DFT results

ordered In0.25Ga0.75N (P-43m) / r2SCAN, from the elastic constants / longitudinal sound speed of a polycrystal 6.86 km/s / shear sound speed of a polycrystal 3.80 km/s / Debye temperature from the elastic constants 537 K
KLiBa2Ag2Te6 (Pmmn) / r2SCAN+rVV10 / width of the clear window above the lowest plasmon 0.39 eV / width of the hyperbolic range of photon energy 1.75 eV / chroma C* 37 / lightness L* 50 / redness a* 37 / yellowness b* -1
ScNi2B2C (Cmcm) / r2SCAN meta-GGA / shear modulus 85 GPa / Young's modulus 223 GPa
HfTe2O6 (C2/m) / r2SCAN meta-GGA / bulk modulus 33 GPa